r2SCAN+rVV10 predicts that K2RuBr6 in #12 has a largest atomic moment of 1.38 μB, a magnetisation of 0.00 T and a lead of parallel spins over the best other order of -19 meV per magnetic atom.